Calculated properties

Within harmonic transition-state theory on rev-vdW-DF2, the reaction AlCl2I* → AlClI* + Cl* on Al-terminated D023-ZrAl3(110) (remark: this method missed its lab check on barriers) is found to have a log10 of the forward rate constant in s⁻¹ at 200 °C of 11.7, a log10 of the forward rate constant in s⁻¹ at 300 °C of 11.9, a log10 of the forward rate constant in s⁻¹ at 400 °C of 12.0, a log₁₀(k_−1/s⁻¹), reverse step, per site with θ = 1 for each reacting adsorbate, T = 300 °C of 11.0 and a log10 of the fraction of gas-phase collisions with the surface that lead to reaction at 300 °C of 0.0.

An O atom (bonded to 2 In and 1 Zn at 1.87 to 2.13 Å) in amorphous In-Zn oxide (In:Zn = 2:1) (defect-free, quenched sample 3) was studied in r2SCAN with semicore states (remark: such values missed their lab check; a learned potential made the glass), where its C_Q(¹⁷O) equals 4.58 MHz.

Ni at the Zn position in zinc blende ZnS (spin-polarized, total moment 2 μB at charge state 0 and 1 μB at charge state -1) was studied in DD-r2SCAN, where its (0/−) level relative to the valence band maximum equals 2.78 eV and its (0/−) level's depth below the conduction band minimum equals 1.15 eV. In the lab, ZnS (phase not stated) shows a defect level above the valence band of 2.48 eV (for Ni, single acceptor (0/-)).

Na-doped CdTe (F-43m, 9.0×10²⁰ cm⁻³, 6.25% of Cd sites substituted) (neutral dopants in a periodic supercell, lattice constants fixed at the undoped r2SCAN+rVV10 values, without SOC) was studied in HSE06 on r2SCAN geometries (remark: not checked against measurements), where its energy difference between the valence band edge and the Fermi level (Ev − EF) equals 0.188 eV and its CBM position above EF equals 1.842 eV.

An unsupported (100) film with a thickness of 0.67 nm, made of cubic tantalum carbide (space group Fm-3m) (3-layer slab at 300 K, current in the [011] direction) was studied in PBEsol + non-self-consistent spin-orbit coupling on rescaled r2SCAN geometries (remark: not checked against measurements), where its ballistic conductance per unit width at E − EF = -0.2 eV equals 6.96 G₀/nm, its ballistic conductance per unit width at E − EF = -0.1 eV equals 8.00 G₀/nm, its ballistic conductance per unit width at E − EF = +0.1 eV equals 8.72 G₀/nm and its ballistic conductance per unit width at E − EF = +0.2 eV equals 8.96 G₀/nm.

An added O atom (bonded to 2 Si at 1.60 to 1.64 Å with an angle of 141°; 0.1 Å into the amorphous SiO2 from the interface) at an N dangling bond (backed by two Si) with O in place of the N (charge 0; 0.1 Å into the amorphous SiO2 from the interface) in a stack of Si0.75Ge0.25(110) strained to Si, with nitrided SiO2 on top was studied in PBEsol ΔSCF on HSE06 geometries (remark: atoms' shifts narrowly missed their lab check; one small model of the interface), where its O 1s XPS peak shift toward higher binding energy from the average position inside the amorphous SiO2 before the defect is introduced equals -1.07 eV, its oxygen 1s chemical shift excluding final-state screening, referred to the average photoemission line inside the amorphous SiO2 film without the defect equals -0.04 eV and its total minus initial-state O 1s BE shift, both measured from the mean line inside the amorphous SiO2 with the defect absent equals -1.03 eV.

P_Si near the HfSiO4/Si(001) interface (interface 1 (HfSiO4 on the upper Si(001) face), 3.2 Å into the Si) was studied in HSE06 (remark: one site in one model; this method missed its lab check), where its thermodynamic transition level ε(+1/0) relative to the Si valence band maximum equals 1.10 eV.

Within G0W0@ωB97X-D3(BJ)//ωB97X-D3(BJ), gaseous CH2SH (name: sulfanylmethyl radical) (remark: not checked against measurements) is found to have a binding energy of occupied level 1 counted down from the HOMO, degenerate levels counted once of 7.7 eV, a binding energy of occupied level 2 counted down from the HOMO, degenerate levels counted once of 10.7 eV, a binding energy of occupied level 3 counted down from the HOMO, degenerate levels counted once of 12.0 eV, a binding energy of occupied level 4 counted down from the HOMO, degenerate levels counted once of 12.6 eV, a binding energy of occupied level 5 counted down from the HOMO, degenerate levels counted once of 12.8 eV and a binding energy of occupied level 6 counted down from the HOMO, degenerate levels counted once of 14.5 eV.